## product complex of the gas-phase protolysis Ru(Me-amd)2(CO)2 + HI → Ru(Me-amd)I(CO)2 + HMe-amd, singlet; HMe-amd: N,N'-dimethylacetamidine, Me-amd: N,N'-dimethylacetamidinate
ωB97X-D3(BJ) results
H–N separation for the bond created by the reaction: 1.01 angstrom
Mayer bond order of the new H–N bond made by the reaction: 0.91

## SiBrCH3* dissociation to CH3* + SiBr* on Mo5Si3(110)-Si
optB88-vdW//rev-vdW-DF2 results
remark: not checked against measurements
reaction energy with each species adsorbed separately: 0.36 eV

## (001)-oriented monoclinic HfO2 on amorphous SiO2, Si atom (bonded to 3 O at 1.61 to 1.67 Å and 1 Si at 2.47 Å; 1.3 Å from the defect's centre; 5.0 Å into the amorphous SiO2 from the interface) at an O vacancy (charge 0; 4.9 Å into the amorphous SiO2 from the interface) in a stack
r²SCAN ΔSCF on HSE06 geometries results
remark: atoms' shifts narrowly missed their lab check; one small model of the interface; the frozen core made Si's shifts 12% too large in test molecules
Si 2p core-electron binding energy shift (ΔCEBE), zeroed at the interior average of the amorphous SiO2 film without the defect: -0.85 eV

## N vacancy with added O near the interface of Si3N4 on the polar faces of Al0.25Ga0.75N, 1.2 Å into the amorphous Si3N4 from interface 1, the metal face, (0001), of Al0.25Ga0.75N against Si3N4
HSE results
remark: one site in one model
total spin magnetization in charge state +1: 0.00 Bohr magnetons
shortest bond length of the O atom, to Si, charge state +1: 1.743 angstrom
Q(O) from IAO analysis, charge state +1: -0.81 e

## adsorbate-free Al (111) facet, reacted SF6 (split into F3S (with no bond to the surface) and 3 × F (on Al)), coverage 0.91 per nm²
r²SCAN on r²SCAN+rVV10 geometries results
remark: other products may be lower
work function of the adsorbate-covered surface: 5.24 eV

## S on C's site with added H near the interface of SiO2 on 4H-SiC(11-20), 2.2 Å into the 4H-SiC from interface 1
HISS results
remark: one site in one model; not checked against measurements
ΔEr for passivation at EF = (Ec + Ev)/2 of 4H-SiC (atoms exchanged with H2 molecules, negative = exothermic): -0.57 eV

## Si2Cl6 adsorbed on Ni-terminated δ-Ni2Si(100) (axes b < a < c) precovered with 3.8 CO per nm², 1.05 nm² cell
RPBE//rev-vdW-DF2 results
remark: the same calculation in rev-vdW-DF2 missed its lab check on clean surfaces; it binds differently on the clean surface
coverage-induced change in adsorption energy from the clean surface (positive if weaker): 0.15 eV

## 3C-carborundum [No. 216], Zn_Si center, 3C polytype, charge 0, spin 1, about C3v symmetry, nucleus: C with 4 Si at 1.89 to 1.90 Å, 2.96 Å from the atom with the most spin, mean of 6 alike
HSE results
A(¹³C) principal value (smallest in magnitude): 3.02 MHz
¹³C hyperfine tensor eigenvalue with the second-largest absolute value: 3.10 MHz
principal ¹³C hyperfine coupling constant of largest magnitude: 10.9 MHz
core-polarization correction to the ¹³C Fermi-contact hyperfine coupling: -2.79 MHz

## cubic diamond (carbon), (N_C + Sn_C) complex, charge 0, spin 1/2, about Cs symmetry, nucleus: C with 3 C at 1.49 to 1.50 Å, with the most spin
DD-PBE0 on HSE06 geometries results
A_iso(¹³C): 162 MHz
anisotropic ¹³C HFC A_aniso (A∥ = A_iso + 2A_aniso): 65.0 MHz
net spin within the atom's Voronoi cell: 0.546 electrons

## hydroxylated wurtzite ZnO(0001), with 5.6 bridging OH per nm², surface Zn atom (bonded to 3 O, and to Cl of the adsorbate; 1.3 Å below the adsorbate-free surface's top heavy atom) beside intact adsorbed AlCl3, coverage 0.92 per nm²
r²SCAN ΔSCF on r²SCAN+rVV10 geometries results
remark: its lab check passed, but had no case like this; the slab has an unscreened polarization field; partly dissociated, with a bond stretched by over 18%; at best metastable, as a reacted form is lower; a bond of the surface opens
final-state contribution to the Zn 2p3/2 core-level shift relative to the substrate peak: 0.08 eV

## Si(111) bearing one H on each top Si atom, 7.8 per nm² of these then exchanged for F, one impact of a neutral 25 eV Ar atom, incident along the normal, on a line that passes 1.72 Å from F 1.6 Å above the top and 1.72 Å from Si at the top, slab at 0 K, depths below the host's highest atom, negative above it
r²SCAN molecular dynamics results
remark: one trajectory, not a mean
net potential-energy increase ΔEp after 295.6 fs: 14.07 eV
net potential-energy increase ΔEp after 379.6 fs: 12.51 eV

## the reaction cyclo[CCH(O)CH2CH2CHCHCH2CH2]* + O* → cyclo[CCH(O)CH2CH2CCHCH2CH2]* + OH* on Rh(100)
harmonic transition-state theory on rev-vdW-DF2 results
remark: this method missed its lab check on barriers
common logarithm of the rate constant of the forward reaction in s⁻¹ per site, at 200 °C and unit coverages: 2.2
common logarithm of the rate constant of the forward reaction in s⁻¹ per site, at 300 °C and unit coverages: 4.1
common logarithm of the rate constant of the forward reaction in s⁻¹ per site, at 400 °C and unit coverages: 5.4
base-10 logarithm of the per-site reverse rate constant in s⁻¹ at 300 °C and unit coverages: 1.2

## aqueous [CuI2(H2O)3], square pyramidal, doublet
B3LYP-D4/C-PCM with no outer waters results
bond length d(Cu-I): 2.630 angstrom
shortest Cu–OH2 bond length: 2.109 angstrom
maximum Cu–O(water) bond length: 2.303 angstrom

## Co diffusion along the Σ7 (321)[-111] symmetric tilt grain boundary in fcc Cu
r²SCAN results
remark: this method missed its lab check
migration energy of the Co–vacancy pair on Cu sites along [-111]: 0.75 eV
migration energy of the Co–vacancy pair on Cu sites along [1-45]: 0.75 eV
barrier to cobalt migration by an interstitial or interstitialcy mechanism along [-111]: 0.92 eV
barrier to cobalt migration by an interstitial or interstitialcy mechanism along [1-45]: 0.92 eV

## alpha-quartz SiO2 [P3221], Mg on Si's site next to interstitial Na, charge -1
r²SCAN results
remark: such values missed their lab check
initial-state ΔEB(Si 2p), defective minus perfect crystal, for a single atom 4.1 Å from the defect centre (lower signed value of 2 site types there): -1.81 eV
initial-state Si 2p core-level shift (CLS, binding-energy scale) from pristine bulk for one atom in the shell 4.1 Å from the defect center, higher in value of the shell's 2 site classes: -0.16 eV
O 1s initial-state CLS (binding-energy scale, perfect-crystal reference) of one atom at a distance of 4.4 Å from the defect centre: -0.33 eV

## C adatom on Re(0001)
GGA-PBEsol results
remark: not checked against measurements
adatom adsorption energy, E_ads = E(slab+atom) − E(slab) − E(atom): -8.178 eV

## β-Si3N4(0001) with 6.0 NH2 and 6.0 NH per nm², surface N atom (bonded to H and Si, and to W of the adsorbate; accepting an H bond from N, donating an H bond to N; level with the adsorbate-free surface's top heavy atom) beside the adsorbed product of the step N-W(NtBu)2(NMe2)* + NH3 → N-W(NtBu)2(NH2)* + HNMe2 (earlier: W(NtBu)2(NMe2)2 binds at N-H and loses NMe2 as HNMe2), coverage 0.67 per nm²
PBEsol ΔSCF on r²SCAN+rVV10 geometries results
remark: its lab check passed, but had no case like this; the product may have lower forms
EB(N 1s) (adsorbate-free surface E_vac = 0, calibrated to one experimental line): 401.12 eV
N 1s core-level shift with respect to the substrate line: 0.57 eV

## the reaction RhF6* → RhF5* + F* on Si-terminated MnP-type RhSi(011) (axes b < a < c) precovered with 10.1 F per nm², 1.58 nm² cell
harmonic transition-state theory on optB88-vdW//rev-vdW-DF2 results
remark: the same calculation in rev-vdW-DF2 missed its lab check on clean surfaces' barriers; the surface itself rearranges; it may split as it lands; the layer has a lower arrangement that the search missed; the saddle has no imaginary mode on a rigid slab; a structure isn't fully relaxed; the layer rearranges into a higher form than its reference, and a lower one may exist; may include a further rebuilding of the surface; may be too fast, as any rise to the separated fragments isn't counted
lg(k_fwd/s⁻¹) at 200 °C: 9.4
lg(k_fwd/s⁻¹) at 300 °C: 10.1
lg(k_fwd/s⁻¹) at 400 °C: 10.6

## the reaction AlH(CH3)2* → Al(CH3)2* + H* on Al/Ni-terminated NiAl(110) precovered with 3.2 PF3 per nm², 0.94 nm² cell
optB88-vdW//rev-vdW-DF2 results
remark: the same calculation in rev-vdW-DF2 missed its lab check on clean surfaces' barriers
activation energy (Ea) relative to the adsorbed reactant state: 0.10 eV
reverse reaction barrier with respect to separately adsorbed products: 0.18 eV
apparent activation energy relative to the gas-phase reactant: -1.52 eV
ΔΔE_TS (covered − clean, each vs. gas phase): 0.12 eV

## α-germanium(II) selenide, Nb_Ge center, in the growth that favours it most, with chemical potentials relative to the elements of -2.13 eV for Nb and 0 eV for Ge
r²SCAN+rVV10 with HSE06 band edges results
remark: not checked against measurements
formation energy at the VBM for charge state +3: 1.81 eV
formation energy at the VBM for charge state +2: 1.77 eV
formation energy at the VBM for charge state +1: 1.88 eV
formation energy at the VBM for charge state 0: 2.33 eV
formation energy at the VBM for charge state -1: 3.45 eV
formation energy at the VBM for charge state -2: 4.79 eV

## non-crystalline Ga-Zn oxide of metal composition Ga:Zn = 1:1, O atom (neighbours Ga at 1.84 Å (which has 3 O), Ga at 1.84 Å (4 O), Ga at 1.92 Å (5 O); 3.07 Å from the defect) at an O vacancy (charge +1; the missing O was bonded to 2 Ga and 1 Zn; nearest metals Ga at 1.6 Å, Ga at 2.0 Å, Zn at 2.4 Å, Zn at 3.1 Å and Zn at 3.2 Å)
HSE06 on r²SCAN geometries results
remark: a learned potential made the glass; this form is never the stable one in HSE06
s-orbital spin population in the atom's PAW sphere: 0.006 electrons
atomic p spin population (PAW sphere): 0.057 electrons

## reaction Ru(EtCp)(dmpd)* → Ru(CH3C(CH)CHC(CH2)CH3)(EtCp)* + H* on Ru(10-15) precovered with 5.9 CO per nm², 1.69 nm² cell, dmpd: 2,4-dimethylpentadienyl
rev-vdW-DF2 results
remark: this method missed its lab check on clean surfaces' barriers; the barrier may be too high, as the path starts above the reactants' lowest state
activation energy (Ea) relative to the adsorbed reactant state: 0.43 eV
ΔΔE_TS (covered − clean, each vs. gas phase): 0.41 eV

## R-type (parallel) bilayer GaS with the stacking sequence AbbA BccB, under a vertical pressure of 2 GPa, sites lettered from the bottom, anions in capitals
rev-vdW-DF2 with spin-orbit coupling results
remark: not checked against measurements
V_top − V_bottom (mean electrostatic potential at each layer's atoms): -28.8 mV

## non-crystalline In-Zn oxide of metal composition In:Zn = 2:1, Zn atom (neighbours O at 1.97, 2.00 and 2.03 Å; H at 1.64 Å; nearest metal Zn at 2.97 Å; 1.64 Å from the defect) at interstitial H (charge -1; as H on metal; nearest metals Zn at 1.6 Å, Zn at 1.8 Å, Zn at 2.9 Å, In at 2.9 Å and In at 3.1 Å)
LAK ΔSCF on r²SCAN geometries results
remark: not checked against measurements; a learned potential made the glass; usually not the lowest form at this charge; without the cell's charged background, about 0.2 eV higher per unit of positive charge
core-electron binding energy shift ΔCEBE of Zn 2p from the Zn mean in the defect-free film: 0.35 eV

## monoclinic hafnium(IV) oxide [No. 14], (Zr_Hf + Va_O) complex, charge -1, spin 1/2, on the O site with 4 Hf at a mean 2.20 Å, about C1 symmetry, nucleus: Hf with 6 O at 2.05 to 2.25 Å, 3.36 Å from the atom with the most spin
DD-PBE0 on HSE06 geometries results
remark: hardly checked against measurements for such a metal; the orbital term is left out, and may be large; the isotropic part lacks core polarization
A_iso(¹⁷⁷Hf): 38.2 MHz
¹⁷⁷Hf anisotropic hyperfine parameter b (A∥ = a + 2b): 4.13 MHz

## non-crystalline Ga-Zn oxide of metal composition Ga:Zn = 2:1, Ga atom (neighbours O at 1.82, 1.84, 1.86 and 1.90 Å; nearest metal Ga at 3.02 Å; 2.58 Å from the defect) at interstitial H (charge +1; as a hydroxyl; nearest metals Ga at 2.4 Å, Zn at 2.5 Å, Ga at 2.5 Å, Ga at 2.6 Å and Zn at 3.3 Å)
r²SCAN results
remark: such values missed their lab check; a learned potential made the glass
⁷¹Ga quadrupole coupling C_Q (eQV_zz/h): 21.0 MHz
η (EFG): 0.67

## monolayer AlInS3 in the α-In2Se3 structure with atomic sequence S–Al–S–In–S from bottom to top, the polar form is the one with its fourfold metal below, in a form that is polar, but stacked as AbBaC, on the polar form's lattice
r²SCAN results
remark: not checked against measurements
total energy minus that of the polar structure: -5.21 meV per 5-atom cell

## reaction MoO2(acac)2(g) + 4/3 BH3(g) → Mo(s) + 4/3 BH2OC(CH3)(CHC(CH3)(O))(g) + 10/3 CO(g) + 3 H2(g), acac: acetylacetonate
RPBE//rev-vdW-DF2 results
remark: this method missed its lab check, putting depositions too far uphill
ΔE_rxn (electronic): 2.99 eV
ΔG at 200 °C with each gas at 1 bar: -1.21 eV
ΔG at 300 °C with each gas at 1 bar: -1.95 eV
ΔG at 400 °C with each gas at 1 bar: -2.69 eV

## the aqueous cleavage of the Ge-O bond of Ge(OH)F2-OSiH3 (a cluster model of SiGe's oxide) by F⁻, 3 further explicit waters, etchant at 1 mol/L, an alternative to the lowest path found, associative path
PBE0-D3(BJ)/SMD//B3LYP-D4 results
remark: this method missed its lab check
ΔG‡(25 °C, largest rise from reactants or any earlier minimum): 35.6 kJ/mol

## Ti_Si–H complex near the interface of HfO2/SiO2 on Si0.75Ge0.25(001) strained to Si, 3.2 Å into the Si0.75Ge0.25 from interface 1, the upper (001) face of Si0.75Ge0.25 against SiO2
HISS results
remark: one site in one model; the passivant doesn't stay bonded at the defect; includes a wider rearrangement of the stack; not checked against measurements
defect transition level (+1/0) above EV of Si0.75Ge0.25: 0.27 eV
defect transition level (+1/-1) above EV of Si0.75Ge0.25: 0.42 eV
defect transition level (0/-1) above EV of Si0.75Ge0.25: 0.57 eV

## vacuum-separated HfO2 (001) slab containing 6 cation layers and constructed from the monoclinic structure (space group P21/c), 2×1 cell, bare, doped with 1 Al for Hf and 1 F for O per 53 Å² cell, dopants in the outermost cation layer
PBEsol on r²SCAN+rVV10 geometries results
remark: not checked against measurements; includes a lasting rearrangement of the host
solution energy per aluminium atom from corundum and HF, releasing monoclinic HfO2 and H2O: -1.610 eV per Al
dopant-induced shift in the vacuum-level step ΔE_vac (dopant side minus far side): 0.54 eV

## amorphous-phase Ga2O3, O atom (bonded to 4 Ga at 1.85 to 2.16 Å), defect-free, quenched sample 5
r²SCAN with semicore states results
remark: such values missed their lab check; a learned potential made the glass; the sign means little, as η is near 1
¹⁷O QCC (C_Q): 2.33 MHz